According to binary-encounter-Bethe (BEB) theory on Hartree-Fock orbitals with an ωB97M-V threshold, gaseous Hf(OMe)4(AsH3) (name: (arsine)tetramethoxohafnium) (remark: not checked against measurements; Hartree-Fock's electronic state may differ from DFT's) has a maximum total electron ionization cross section σ$_{max}$ of 25.7 Å² and a position of the maximum in the electron ionisation cross-section of 80 eV.
According to binary-encounter-Bethe (BEB) theory on Hartree-Fock orbitals with an ωB97M-V threshold, gaseous CoF(OH) (name: fluoro(hydroxo)cobalt) (remark: not checked against measurements; its ionization threshold is unsure; Hartree-Fock's electronic state may differ from DFT's) has a maximum total electron ionization cross section σ$_{max}$ of 5.80 Å² and a position of the maximum in the electron ionisation cross-section of 113 eV.
According to binary-encounter-Bethe (BEB) theory on Hartree-Fock orbitals with an ωB97M-V threshold, gaseous Ru(OH)4 (name: tetrahydroxoruthenium) (remark: not checked against measurements; Hartree-Fock's electronic state may differ from DFT's) has a maximum total electron ionization cross section σ$_{max}$ of 11.4 Å² and a position of the maximum in the electron ionisation cross-section of 97 eV.
According to binary-encounter-Bethe (BEB) theory on Hartree-Fock orbitals with an ωB97M-V threshold, gaseous SiF2I2 (name: difluorodiiodosilane) (remark: not checked against measurements) has a maximum total electron ionization cross section σ$_{max}$ of 13.2 Å² and a position of the maximum in the electron ionisation cross-section of 67 eV.
At the binary-encounter-Bethe (BEB) theory on Hartree-Fock orbitals with an ωB97M-V threshold level, gaseous RuCpMe(CO) (name: carbonyl(cyclopentadienyl)(methyl)ruthenium) (remark: not checked against measurements; Hartree-Fock's electronic state may differ from DFT's) shows a maximum total electron ionization cross section σ$_{max}$ of 21.5 Å² and a position of the maximum in the electron ionisation cross-section of 78 eV.
At the binary-encounter-Bethe (BEB) theory on Hartree-Fock orbitals with an ωB97M-V threshold level, gaseous PO2I (name: iododioxophosphorus) (remark: not checked against measurements) shows a maximum total electron ionization cross section σ$_{max}$ of 9.09 Å² and a position of the maximum in the electron ionisation cross-section of 77 eV.
At the binary-encounter-Bethe (BEB) theory on Hartree-Fock orbitals with an ωB97M-V threshold level, gaseous CrO2H2 (name: dihydridodioxochromium) (remark: not checked against measurements; its ionization threshold is unsure; Hartree-Fock's electronic state may differ from DFT's) shows a maximum total electron ionization cross section σ$_{max}$ of 6.28 Å² and a position of the maximum in the electron ionisation cross-section of 97 eV.
At the binary-encounter-Bethe (BEB) theory on Hartree-Fock orbitals with an ωB97M-V threshold level, gaseous MnS2 (name: manganese disulfide) (remark: not checked against measurements; its ionization threshold is unsure; Hartree-Fock's electronic state may differ from DFT's; spin-contaminated) shows a maximum total electron ionization cross section σ$_{max}$ of 10.5 Å² and a position of the maximum in the electron ionisation cross-section of 62 eV.
At the binary-encounter-Bethe (BEB) theory on Hartree-Fock orbitals with an ωB97M-V threshold level, gaseous SnMe(NH2)2 (name: diamido(methyl)tin) (remark: not checked against measurements) shows a maximum total electron ionization cross section σ$_{max}$ of 12.2 Å² and a position of the maximum in the electron ionisation cross-section of 70 eV.
According to binary-encounter-Bethe (BEB) theory on Hartree-Fock orbitals with an ωB97M-V threshold, gaseous SiCl2(PH3) (name: dichloro(phosphine)silicon) (remark: not checked against measurements) has a maximum total electron ionization cross section σ$_{max}$ of 14.4 Å² and a position of the maximum in the electron ionisation cross-section of 64 eV.
At the binary-encounter-Bethe (BEB) theory on Hartree-Fock orbitals with an ωB97M-V threshold level, gaseous Pt(PF3)3 (name: tris(trifluorophosphine)platinum) (remark: not checked against measurements; Hartree-Fock's electronic state may differ from DFT's) shows a maximum total electron ionization cross section σ$_{max}$ of 19.9 Å² and a position of the maximum in the electron ionisation cross-section of 107 eV.
At the binary-encounter-Bethe (BEB) theory on Hartree-Fock orbitals with an ωB97M-V threshold level, gaseous AlH2Cl (name: chlorodihydridoaluminium) (remark: not checked against measurements) shows a maximum total electron ionization cross section σ$_{max}$ of 6.98 Å² and a position of the maximum in the electron ionisation cross-section of 62 eV.
At the binary-encounter-Bethe (BEB) theory on Hartree-Fock orbitals with an ωB97M-V threshold level, gaseous TiH2Cl (name: chlorodihydridotitanium) (remark: not checked against measurements; Hartree-Fock's electronic state may differ from DFT's) shows a maximum total electron ionization cross section σ$_{max}$ of 7.98 Å² and a position of the maximum in the electron ionisation cross-section of 66 eV.
According to binary-encounter-Bethe (BEB) theory on Hartree-Fock orbitals with an ωB97M-V threshold, gaseous Hf(MeCp) (name: (methylcyclopentadienyl)hafnium) (remark: not checked against measurements; its ionization threshold is unsure; Hartree-Fock's electronic state may differ from DFT's) has a maximum total electron ionization cross section σ$_{max}$ of 19.3 Å² and a position of the maximum in the electron ionisation cross-section of 64 eV.
According to binary-encounter-Bethe (BEB) theory on Hartree-Fock orbitals with an ωB97M-V threshold, gaseous VMe4 (name: tetramethylvanadium) (remark: not checked against measurements; Hartree-Fock's electronic state may differ from DFT's) has a maximum total electron ionization cross section σ$_{max}$ of 15.9 Å² and a position of the maximum in the electron ionisation cross-section of 74 eV.
At the binary-encounter-Bethe (BEB) theory on Hartree-Fock orbitals with an ωB97M-V threshold level, gaseous IrFCl3 (name: trichlorofluoroiridium) (remark: not checked against measurements; its ionization threshold is unsure; Hartree-Fock's electronic state may differ from DFT's) shows a maximum total electron ionization cross section σ$_{max}$ of 13.4 Å² and a position of the maximum in the electron ionisation cross-section of 82 eV.
At the binary-encounter-Bethe (BEB) theory on Hartree-Fock orbitals with an ωB97M-V threshold level, gaseous MoCl4(NCMe) (name: (acetonitrile)tetrachloromolybdenum) (remark: not checked against measurements; Hartree-Fock's electronic state may differ from DFT's) shows a maximum total electron ionization cross section σ$_{max}$ of 22.5 Å² and a position of the maximum in the electron ionisation cross-section of 74 eV.
According to binary-encounter-Bethe (BEB) theory on Hartree-Fock orbitals with an ωB97M-V threshold, gaseous SnMe(OH) (name: hydroxo(methyl)tin) (remark: not checked against measurements) has a maximum total electron ionization cross section σ$_{max}$ of 8.91 Å² and a position of the maximum in the electron ionisation cross-section of 68 eV.
According to binary-encounter-Bethe (BEB) theory on Hartree-Fock orbitals with an ωB97M-V threshold, gaseous NHBr2 (name: dibromoamine) (remark: not checked against measurements) has a maximum total electron ionization cross section σ$_{max}$ of 9.89 Å² and a position of the maximum in the electron ionisation cross-section of 67 eV.
According to binary-encounter-Bethe (BEB) theory on Hartree-Fock orbitals with an ωB97M-V threshold, gaseous MoO(acac)2 (name: bis(acetylacetonato)oxomolybdenum) (remark: not checked against measurements; its ionization threshold is unsure; Hartree-Fock's electronic state may differ from DFT's) has a maximum total electron ionization cross section σ$_{max}$ of 33.5 Å² and a position of the maximum in the electron ionisation cross-section of 84 eV.
At the binary-encounter-Bethe (BEB) theory on Hartree-Fock orbitals with an ωB97M-V threshold level, gaseous Mo(O)H (name: hydridooxomolybdenum) (remark: not checked against measurements; Hartree-Fock's electronic state may differ from DFT's) shows a maximum total electron ionization cross section σ$_{max}$ of 6.56 Å² and a position of the maximum in the electron ionisation cross-section of 76 eV.
According to binary-encounter-Bethe (BEB) theory on Hartree-Fock orbitals with an ωB97M-V threshold, gaseous TaF5(OH2) (name: aquapentafluorotantalum) (remark: not checked against measurements; its ionization threshold is unsure; Hartree-Fock's electronic state may differ from DFT's) has a maximum total electron ionization cross section σ$_{max}$ of 9.97 Å² and a position of the maximum in the electron ionisation cross-section of 121 eV.
At the binary-encounter-Bethe (BEB) theory on Hartree-Fock orbitals with an ωB97M-V threshold level, gaseous InMe(AsH3) (name: (arsine)(methyl)indium) (remark: not checked against measurements) shows a maximum total electron ionization cross section σ$_{max}$ of 13.1 Å² and a position of the maximum in the electron ionisation cross-section of 62 eV.
At the binary-encounter-Bethe (BEB) theory on Hartree-Fock orbitals with an ωB97M-V threshold level, gaseous B(OMe)2 (name: dimethoxoboron) (remark: not checked against measurements) shows a maximum total electron ionization cross section σ$_{max}$ of 10.0 Å² and a position of the maximum in the electron ionisation cross-section of 84 eV.